Relaxed structures from a DFT study of an ordered alloy with B on 1 of 6 Al sites in AlN (P63mc); wurtzite structure, neutral Al5BN6 cell of symmetry P31m, in tension along [0001]

They can include metastable forms, forms that only their symmetry keeps from distorting, and reference structures, such as a clean host or a free molecule. Many lattices were held, and may come from another functional.

The crystal with its guest (Al5BN6), relaxed in r2SCAN with its tensile strain held at 11.56% and its other strains free:
{"group": "P31m", "cell": {"a": 5.164, "c": 5.385}, "sites": [["Al", "2b", "1/3", "2/3", 0.0157], ["Al", "3c", 0, 0.3287, 0.5018], ["B", "1a", 0, 0, 0.9117], ["N", "1a", 0, 0, 0.4046], ["N", "2b", "1/3", "2/3", 0.3777], ["N", "3c", 0, 0.2982, 0.8845]]}

The crystal with its guest (Al5BN6), relaxed in r2SCAN with its tensile strain held at 14.06% and its other strains free:
{"group": "P31m", "cell": {"a": 5.155, "c": 5.506}, "sites": [["Al", "2b", "1/3", "2/3", 0.0161], ["Al", "3c", 0, 0.3315, 0.502], ["B", "1a", 0, 0, 0.9007], ["N", "1a", 0, 0, 0.4187], ["N", "2b", "1/3", "2/3", 0.3756], ["N", "3c", 0, 0.2992, 0.8844]]}

The crystal with its guest (Al5BN6), relaxed in r2SCAN with its tensile strain held at 16.56% and its other strains free:
{"group": "P31m", "cell": {"a": 5.15, "c": 5.627}, "sites": [["Al", "2b", "1/3", "2/3", 0.0154], ["Al", "3c", 0, 0.3327, 0.5003], ["B", "1a", 0, 0, 0.899], ["N", "1a", 0, 0, 0.4261], ["N", "2b", "1/3", "2/3", 0.3741], ["N", "3c", 0, 0.2992, 0.8856]]}

The crystal with its guest (Al5BN6), relaxed in r2SCAN with its tensile strain held at 19.06% and its other strains free:
{"group": "P31m", "cell": {"a": 5.15, "c": 5.747}, "sites": [["Al", "2b", "1/3", "2/3", 0.0132], ["Al", "3c", 0, 0.3345, 0.4974], ["B", "1a", 0, 0, 0.8983], ["N", "1a", 0, 0, 0.4347], ["N", "2b", "1/3", "2/3", 0.3726], ["N", "3c", 0, 0.299, 0.8884]]}

The crystal with its guest (Al5BN6), relaxed in r2SCAN with its tensile strain held at 21.56% and its other strains free:
{"group": "P31m", "cell": {"a": 5.149, "c": 5.868}, "sites": [["Al", "2b", "1/3", "2/3", 0.0096], ["Al", "3c", 0, 0.3361, 0.4917], ["B", "1a", 0, 0, 0.9001], ["N", "1a", 0, 0, 0.444], ["N", "2b", "1/3", "2/3", 0.3716], ["N", "3c", 0, 0.2985, 0.8934]]}

The crystal with its guest (Al5BN6), relaxed in PBEsol with its tensile strain held at 12.82% and its other strains free:
{"group": "P31m", "cell": {"a": 5.171, "c": 5.453}, "sites": [["Al", "2b", "1/3", "2/3", 0.0159], ["Al", "3c", 0, 0.329, 0.5024], ["B", "1a", 0, 0, 0.912], ["N", "1a", 0, 0, 0.4032], ["N", "2b", "1/3", "2/3", 0.3768], ["N", "3c", 0, 0.297, 0.8848]]}

The crystal with its guest (Al5BN6), relaxed in PBEsol with its tensile strain held at 15.32% and its other strains free:
{"group": "P31m", "cell": {"a": 5.163, "c": 5.573}, "sites": [["Al", "2b", "1/3", "2/3", 0.016], ["Al", "3c", 0, 0.3324, 0.503], ["B", "1a", 0, 0, 0.8986], ["N", "1a", 0, 0, 0.42], ["N", "2b", "1/3", "2/3", 0.3746], ["N", "3c", 0, 0.2984, 0.8844]]}

The crystal with its guest (Al5BN6), relaxed in PBEsol with its tensile strain held at 17.82% and its other strains free:
{"group": "P31m", "cell": {"a": 5.157, "c": 5.694}, "sites": [["Al", "2b", "1/3", "2/3", 0.0152], ["Al", "3c", 0, 0.3338, 0.501], ["B", "1a", 0, 0, 0.8974], ["N", "1a", 0, 0, 0.4278], ["N", "2b", "1/3", "2/3", 0.3728], ["N", "3c", 0, 0.2984, 0.8859]]}

The crystal with its guest (Al5BN6), relaxed in PBEsol with its tensile strain held at 20.32% and its other strains free:
{"group": "P31m", "cell": {"a": 5.157, "c": 5.815}, "sites": [["Al", "2b", "1/3", "2/3", 0.0126], ["Al", "3c", 0, 0.3356, 0.4977], ["B", "1a", 0, 0, 0.897], ["N", "1a", 0, 0, 0.437], ["N", "2b", "1/3", "2/3", 0.3713], ["N", "3c", 0, 0.2981, 0.889]]}

The crystal with its guest (Al5BN6), relaxed in PBEsol with its tensile strain held at 22.82% and its other strains free:
{"group": "P31m", "cell": {"a": 5.157, "c": 5.936}, "sites": [["Al", "2b", "1/3", "2/3", 0.0085], ["Al", "3c", 0, 0.3373, 0.4914], ["B", "1a", 0, 0, 0.8996], ["N", "1a", 0, 0, 0.4471], ["N", "2b", "1/3", "2/3", 0.3701], ["N", "3c", 0, 0.2973, 0.8946]]}

The crystal with its guest (Al5BN6), relaxed in RPBE with its tensile strain held at 11.88% and its other strains free:
{"group": "P31m", "cell": {"a": 5.228, "c": 5.471}, "sites": [["Al", "2b", "1/3", "2/3", 0.0154], ["Al", "3c", 0, 0.3288, 0.5017], ["B", "1a", 0, 0, 0.9083], ["N", "1a", 0, 0, 0.4072], ["N", "2b", "1/3", "2/3", 0.3774], ["N", "3c", 0, 0.2972, 0.8853]]}

The crystal with its guest (Al5BN6), relaxed in RPBE with its tensile strain held at 14.38% and its other strains free:
{"group": "P31m", "cell": {"a": 5.221, "c": 5.593}, "sites": [["Al", "2b", "1/3", "2/3", 0.0151], ["Al", "3c", 0, 0.3317, 0.5017], ["B", "1a", 0, 0, 0.8971], ["N", "1a", 0, 0, 0.4231], ["N", "2b", "1/3", "2/3", 0.3754], ["N", "3c", 0, 0.2981, 0.8852]]}

The crystal with its guest (Al5BN6), relaxed in RPBE with its tensile strain held at 16.88% and its other strains free:
{"group": "P31m", "cell": {"a": 5.218, "c": 5.715}, "sites": [["Al", "2b", "1/3", "2/3", 0.0138], ["Al", "3c", 0, 0.333, 0.4993], ["B", "1a", 0, 0, 0.8977], ["N", "1a", 0, 0, 0.4285], ["N", "2b", "1/3", "2/3", 0.3741], ["N", "3c", 0, 0.2979, 0.8874]]}

The crystal with its guest (Al5BN6), relaxed in RPBE with its tensile strain held at 19.38% and its other strains free:
{"group": "P31m", "cell": {"a": 5.217, "c": 5.837}, "sites": [["Al", "2b", "1/3", "2/3", 0.0109], ["Al", "3c", 0, 0.3343, 0.4952], ["B", "1a", 0, 0, 0.8991], ["N", "1a", 0, 0, 0.4363], ["N", "2b", "1/3", "2/3", 0.3731], ["N", "3c", 0, 0.2973, 0.8911]]}

The crystal with its guest (Al5BN6), relaxed in RPBE with its tensile strain held at 21.88% and its other strains free:
{"group": "P31m", "cell": {"a": 5.218, "c": 5.96}, "sites": [["Al", "2b", "1/3", "2/3", 0.0061], ["Al", "3c", 0, 0.3358, 0.4878], ["B", "1a", 0, 0, 0.9028], ["N", "1a", 0, 0, 0.4458], ["N", "2b", "1/3", "2/3", 0.3722], ["N", "3c", 0, 0.2963, 0.8978]]}
